OFR2 predicts that a neutral missing indium atom (V_In) (site 4 of 4) in monoclinic In₂GaP₂As (No. 8) (36-atom simulation cell) (remark: doubtful: the moment doesn't fit the electron count, so bands are partly filled on this k-mesh) has a M_tot per cell of 0.666 μ_B and a max. atomic spin moment m_s of 0.270 μ_B.
DFT-r2SCAN predicts that Pb3SnS4 (P21/m) has an average volume per atom of 27 A^3/atom.
DFT-HSE06 predicts that hexagonal La₃Rh₂AgIn₃ (No. 189) has a density of electronic states g(E) within roughly 0.2 eV on either side of the Fermi level of 0.549 states/eV per atom.
DFT-HSE06 gives a (101̄0)-oriented film of tin arsenide (roughly 10 Å in thickness, outermost As sites occupied by P) a work function of 5.0 eV.
vdW-DF gives a (110)-oriented surface of tetragonal LuFeNO (No. 123) (thickness t = 9.2 Å) a work function of 2.9 eV.
DFT-PBEsol gives a (010)-oriented surface of monoclinic Ga₂AlNAs₂ (No. 8) (thickness t = 7.5 Å) a surface energy γ of 0.6 J/m^2.
DFT-PBEsol gives trigonal SrGa₂Si₂ (No. 164) a softest optical mode frequency at q = 0 (negative if unstable) of 33.02 cm^-1.
PET-OMat-S (machine-learned potential) predicts that hexagonal calcium monophosphide (No. 189) has a formation energy from the elements of -1.1 eV atom⁻¹.
HSEsol gives a (001)-oriented surface of tetragonal Mg₄In₄Sn (No. 139) (thickness t = 8.8 Å) a calculated E_g of 0.0 eV.
DFT-HSE06 gives the (010) surface of IrCo5 (Cm) (6.4 Å film) a work function of 4.4 eV.
AM05 gives tetragonal SrLa₄Ag₅ (No. 123) a calculated E_g of 0.0 eV.
PET-OMat-S (machine-learned potential) gives orthorhombic Pt₆Ni₅Si (No. 65) a softest optical mode frequency at q = 0 (negative if unstable) of 67.14 cm^-1.
DFT-HSE06 predicts that the (11-20) surface of Mg2CdZn2Se5 (R3m) (6.2 Å film) has an electron affinity χ of 3.4 eV.
DFT-PBEsol predicts that Zn2PAt (I-42d) has a calculated E_g of 1.2 eV.
DFT-PBEsol gives the (110) surface of TmNiSb (F-43m) (6.6 Å film) a surface energy γ of 1.2 J/m^2.
DFT (LDA) gives In substituting for Zn (8-fold site) in CaCu2Zn9 (P6/mmm) (1 in 27) a density of electronic states g(E) within roughly 0.4 eV on either side of the Fermi level of 0.260 states/eV per atom.